1. WGe$_2$ in Pnma, No. 62, r2SCAN structure, axes b < a < c: PBEsol + Boltzmann transport with a constant relaxation time (remark: the same calculation in r2SCAN missed its lab check on Hall coefficients for a constant mean free path; a component's sign depends on the scattering that is assumed) low-field ordinary Hall constant at 295 K for a field applied along the a direction (positive if hole-like) 3.52 ×10⁻¹⁰ m³/C, low-field ordinary Hall constant at 295 K for a field applied along the b direction (positive if hole-like) -54.6 ×10⁻¹⁰ m³/C, ordinary part of the weak-field Hall coefficient at 295 K for H//c (R$_H$ < 0 if electron-like) -21.2 ×10⁻¹⁰ m³/C, direction-averaged ordinary low-field Hall coefficient R$_H$ at 295 K (negative for electrons) -24.1 ×10⁻¹⁰ m³/C
2. clean TiC(100) surface, etch step HF(g) → F (on 1 Ti) + H (on 1 C) (HF breaking its H-F bond), 1.21 nm² cell: r2SCAN+rVV10 (remark: not checked against measurements) reactant adsorption energy before reaction (negative means binding) -0.56 eV, reaction energy from the separated reactants to the product -1.28 eV
3. perovskite SrHfO3 with 1 Y for Hf and 1 interstitial H in 8 formula units, lowest arrangement found, stress-free, space group P1: HSE06 on r2SCAN+rVV10 geometries (remark: not checked against measurements) theoretical bandgap 5.63 eV
4. tetragonal BaTiO3 in P4mm, Na on Ti's site: DFT (r2SCAN) (remark: the perfect host is probably unstable at 0 K; this charge state isn't settled) Bader charge on Na for defect charge state q = 0 0.85 e, Bader charge on Na for defect charge state q = -3 0.85 e
5. amorphous SiO$_2$ film surface with an areal OH density of 4.1/nm², reaction [C4H9O3P]H* + RuCp2 → [C4H9O3P]Ru(C5H5)* + CpH (RuCp2 = bis(cyclopentadienyl)ruthenium) at a full inhibitor layer of butylphosphonic acid (bound by BuPO3H2 + OH* → PC4H10O3* + H2O; 3.4 per nm²), less one molecule per cell,, 1.45 nm² cell, gas at 10 Pa: transition-state theory on rev-vdW-DF2//r2SCAN+rVV10 (remark: not checked against measurements; one patch of a glass that a learned potential made; the slab has a lower form; with estimated vibrations) Arrhenius activation energy E$_a$ with the adsorbed state as initial state, T = 250 °C 2.10 eV, log10 of the forward rate constant from the adsorbed state (s⁻¹) at 250 °C -8.6, log10 of the backward rate constant (s⁻¹) at 250 °C 1.4, Arrhenius activation energy of the gaseous product's desorption step, 250 °C 1.53 eV, base-10 logarithm of the product desorption rate constant in s⁻¹ at 250 °C 3.2, log10 γ (γ = reaction probability per collision) at 250 °C -17.7
6. silicon interstitial close to the SiO$_2$/Si$_3$N$_4$ interface, 6.6 Å into the amorphous Si3N4 from interface 2, bonded to 4 N at charge +4, bonded to 1 H + 2 N + 1 Si at charge -2: hybrid DFT (HSE06) (remark: one site in one model; the defect moves or rebonds away from this site) total spin magnetization in charge state 0 0.00 μB, nearest-neighbor distance of the Si atom, to N, charge state 0 1.764 Å, IAO charge of the Si atom, charge state 0 1.00 e
7. dissociative electron ionisation of an isolated MoCl$_5$(NCO) molecule into MoCl$_5$⁺, neutral NCO and 2 outgoing electrons: B2GP-PLYP-D3(BJ)//ωB97X-D3(BJ) (remark: not checked against measurements) thermochemical onset at 0 K 10.99 eV
8. SiH$_2$Br$_2$ adsorbed on the Mo(321) surface: rev-vdW-DF2 (remark: some starts fell apart, so it may be short-lived) adsorption-induced change in zero-point energy -0.03 eV, net charge of the adsorbed species by Bader analysis -0.13 e, adsorption-induced work function shift Δφ for a surface area of 1.11 nm² per adsorbate -0.64 eV, ω$_{max}$ of the adsorbate (harmonic) 2143 1/cm
9. HfZrO4 in P-1, interstitial Ti, an ordered alloy: hybrid DFT (HSE06) (remark: a lower state may be missing; less sure for a partly filled d or f shell; the host's gap may be too narrow; this method missed its lab check) charge-state transition level (+/0) referenced to the VBM 4.83 eV, charge-state transition level (+/0) under the CBM 0.62 eV
10. amorphous InGaZnO4 of low density (5.24 g/cm³), O atom (bonded to 1 Ga and 2 Zn; 3.61 Å from the defect) at an O vacancy holding two H (charge +2; as one H on metal and a hydroxyl; the missing O was bonded to 1 In, 1 Ga and 1 Zn; nearest metals Ga at 1.6 Å, Zn at 2.0 Å, Zn at 3.0 Å, In at 3.0 Å and In at 3.6 Å): DFT (r2SCAN) (remark: not checked against measurements; a learned potential made the glass; without the cell's charged background, about 0.2 eV higher per unit of positive charge; with the core hole its sign may differ) initial-state ΔBE(O 1s) vs. the O mean in the defect-free film -0.30 eV, initial-state ΔBE(O 1s) vs. the same atom without the defect 0.07 eV
11. N_O defect in a-In-Ga-Zn-O with a cation ratio of In:Ga:Zn = 3:1:1, at an O site originally bonded to Ga at 1.83 Å, In at 2.07 Å, In at 2.20 Å: HISS (remark: a learned potential made the glass; not checked against measurements, and a related check on crystals missed; a single hole may be bound too weakly; one site in one model) effective two-electron correlation energy (U_eff) 0.93 eV
12. Cl on O's site in amorphous In-Zn oxide (In:Zn = 1:3), at an O site originally bonded to In at 2.08 Å, In at 2.11 Å, Zn at 2.15 Å, In at 2.35 Å, Fermi level at the conduction band minimum, against ½Cl2 and ½O2: HISS (remark: a learned potential made the glass; not checked against measurements; one site in one model; in a larger cell the conduction band may take its electrons) energy of formation for charge state -1 4.55 eV
13. removal of CO from gaseous Ru(CO)(PH$_3$) to leave Ru(PH$_3$): CCSD(T)//ωB97X-D3(BJ) (remark: not checked against measurements; a ground state's spin is unsure; a species has a lower, rearranged form) bond dissociation energy D_0 2.05 eV
14. P42/nmc Hf$_{0.5}$Zr$_{0.5}$O$_2$ containing 6.25 cation% Al, 6.25 cation% Ga and compensating vacancies on 3.12% of O sites, stress-free, one quasi-random Hf14Zr14Al2Ga2O62 cell: DFT (LDA) (remark: the same calculation in r2SCAN+rVV10 missed its lab check; the tetragonal cell is distorted, and is tetragonal only on average) mean static relative permittivity at constant strain 30.8, smallest principal value of ε$_r$^S (static) 19.9, intermediate principal clamped static permittivity ε^S 27.8, maximum principal value of the clamped static dielectric tensor (constant strain) 44.6
15. gas-phase dissociative electron attachment e⁻ + TiCp(NH2)2 → Ti(NH2)2⁻ + Cp: PBE0-D3(BJ)//ωB97X-D3(BJ) (remark: not checked against measurements) thermochemical onset at 0 K 3.82 eV
16. CoAs2 in Pnnm, r2SCAN structure, axes c < a < b: HSE06 + Boltzmann transport with a constant mean free path (remark: not checked against measurements) three-axis average of the transverse orbital MR at a field-mean free path product of 100 T nm 0.30 %, three-axis average of the transverse orbital MR at a field-mean free path product of 1000 T nm 15 %, longitudinal orbital magnetoresistance Δρ/ρ at Bℓ = 100 T nm, averaged over three axes 0.19 %, longitudinal orbital magnetoresistance Δρ/ρ at Bℓ = 1000 T nm, averaged over three axes 11 %
17. Ti(cyclo[CCHCHCHCH])Cp adsorbed on Si-terminated C49-TiSi2(021) (axes a < c < b): rev-vdW-DF2 net charge of the adsorbed species by Bader analysis -0.15 e, adsorption-induced work function shift Δφ for a surface area of 1.9 nm² per adsorbate -0.88 eV, ω$_{max}$ of the adsorbate (harmonic) 3167 1/cm
18. 4H-SiC in P63mc, B on C's site next to interstitial C, 4H polytype, charge 0, spin 1/2, on the quasi-cubic site of C, about Cs symmetry, nucleus: Si with 3 C at 1.86 to 1.88 Å and 1 B at 1.90 Å, 2.56 Å from the atom with the most spin: DD-PBE0 on HSE06 geometries (remark: this charge is never the stable one) N↑ − N↓ in the atom's Voronoi cell 0.069 electrons
19. Ge dangling bond back-bonded to three Ge atoms near the GeO$_2$/Ge(001) interface, 1.5 Å into the Ge from interface 2, total charge +1, reaction: Ge-H + H on an anion → bare Ge + H2: r2SCAN + transition-state theory with a kT/h prefactor (remark: one path at one site in one model; a higher saddle may be missing; the reactants have a lower arrangement; a lower spin state wasn't relaxed; not checked against measurements) log₁₀ of the forward reaction rate (s⁻¹) including zero-point energy at 125 °C -2.1, log₁₀ of the forward reaction rate (s⁻¹) including zero-point energy at 400 °C 4.3
20. the gas-phase ion-pair formation e⁻ + YH2 → YH⁺ + H⁻ + e⁻: PBE0-D3(BJ)//ωB97X-D3(BJ) (remark: not checked against measurements) thermochemical onset at 0 K 8.31 eV
21. D024 TiPt$_3$, r2SCAN structure: DFT-PBEsol average carrier speed at the Fermi level 3.04 ×10⁵ m/s
22. gas-phase reaction SeCl(NH2) → SeCl + NH2: a collision-limit estimate on CCSD(T)//PBE0-D3(BJ) (remark: not checked against measurements) upper limit of log10 k∞ (k∞ in s⁻¹) at 200 °C -10.4, upper limit of log10 k∞ (k∞ in s⁻¹) at 300 °C -5.6, upper limit of log10 k∞ (k∞ in s⁻¹) at 400 °C -2.2
23. O-vacancy defect near the interface of an amorphous HfO$_2$ film on amorphous In$_3$GaZn$_2$O$_8$, 0.0 Å into the amorphous HfO2 from interface 2, total charge 0, reaction: the O vacancy + H2 → 2 H on its cations: HSE06 + transition-state theory with a kT/h prefactor (remark: one path at one site in one model; may include a change elsewhere in the stack; not checked against measurements) log10(k$_{reverse}$ [s⁻¹]) at 125 °C, incl. ZPE 3.3, log10(k$_{reverse}$ [s⁻¹]) at 400 °C, incl. ZPE 7.4
24. reaction Ta((CH3)3CN)(NH3)* → Ta((CH3)3CN)(NH2)* + H* on N-terminated ε-TaN(10-11): harmonic transition-state theory on rev-vdW-DF2 (remark: this method missed its lab check on barriers) log10 of the forward rate constant in s⁻¹ at 200 °C 7.9, log10 of the forward rate constant in s⁻¹ at 300 °C 8.7, log10 of the forward rate constant in s⁻¹ at 400 °C 9.3, log₁₀(k_−1/s⁻¹), reverse step, per site with θ = 1 for each reacting adsorbate, T = 300 °C -5.9
25. zinc-blende AlAs in F-43m, S on As's site: r2SCAN with HSE06 band edges + a hydrogenic model with r2SCAN's band mass (remark: this method missed its lab check) charge-state transition level (+/0) referenced to the VBM 2.05 eV, charge-state transition level (+/0) under the CBM 0.04 eV
26. gas-phase reaction [AlMe2F]2 → 2 AlMe2F: PBE0-D3(BJ) enthalpy of dissociation at 298 K 180.6 kJ mol⁻¹, molar reaction entropy Δ_rS_m at 298 K and 1 bar 215 J/(mol K)
27. amorphous Si$_3$N$_4$ with areal densities of 4.3 × 10¹⁴ NH$_2$/cm² and 4.3 × 10¹⁴ NH/cm², C atom (bonded to H, N and C; one of 2 alike) of intact adsorbed pyridine, coverage 0.86 per nm²: r2SCAN on r2SCAN+rVV10 geometries (remark: one small patch, and a learned potential made the glass; the surface is metastable, as it has a lower form; less sure, as electrons probably drifted into a level that the hole pulls down) C Bader charge (core-hole state, incl. hole charge) -0.70 e, number of electrons gained by the adsorbate on core-hole formation from Bader analysis, which overestimates the charge transfer 0.20
28. product complex of the gas-phase ligand exchange Ti(N(CH3)2)3Cp + AlH3 → TiH(N(CH3)2)2Cp + AlH2(N(CH3)2), singlet: ωB97X-D3(BJ) ΔS(298 K, 1 bar) relative to separated reactants -203.7 J/(mol K), internuclear distance R(N–Al) of the additional bond between the two reactant fragments 1.91 Å, N–Al Mayer BO (additional inter-reactant bond) 0.67, sum of Hirshfeld charges on the atoms of the first reactant 0.15 e
29. isolated system of one neutral calcium atom and one neutral copper atom, lowest electronic state found, head-on collision, by centre-of-mass energy: scalar-relativistic MP2 (remark: not checked against measurements) minimum approach distance at an energy of 1000 eV 0.512 Å, minimum approach distance at an energy of 3000 eV 0.3438 Å
30. isolated W adatom on Ru(0001) under 3% biaxial tensile strain: transition-state theory on r2SCAN+rVV10 (remark: not checked against measurements) single-path hopping rate in the most favorable direction at 25 °C 160 s⁻¹, single-path hopping rate in the most favorable direction at 100 °C 18000 s⁻¹, single-path hopping rate in the most favorable direction at 250 °C 3.8e+06 s⁻¹, single-path hopping rate in the most favorable direction at 400 °C 7.3e+07 s⁻¹
31. Cu2Sb in P4/nmm: TASK (remark: not checked against measurements) areal ballistic conductance for transport normal to the (001) plane 0.555 ×10¹⁵ S/m², areal ballistic conductance for transport normal to the (100) plane 0.689 ×10¹⁵ S/m², areal ballistic conductance for transport normal to the (110) plane 0.676 ×10¹⁵ S/m², areal ballistic conductance for transport normal to the (101) plane 0.643 ×10¹⁵ S/m², areal ballistic conductance for transport normal to the (111) plane 0.650 ×10¹⁵ S/m², mean ballistic G/A, averaged over all planes 0.639 ×10¹⁵ S/m²
32. glassy ZrO$_2$, reaction Zr-O + NH3 → Zr-NH2 + H-O of one molecule with one Zr-O bond, at one 2.05 Å bond picked as typical, with the attacked Zr bonded to 7 O, and the leaving O to 3 Zr at angles of 98° and 140° to the bond: transition-state theory on r2SCAN+rVV10 (remark: not checked against measurements; a learned potential made the glass; other bonds change too; the search is unsure in glasses with a metal; includes the molecule's move from another atom, where it may react more easily; the attacked bond doesn't fully break; no tunnelling or back reaction) log10(k/s⁻¹) at 400 °C, with the molecule already next to the bond 5.6, log10(k/s⁻¹) at 900 °C, with the molecule already next to the bond 8.9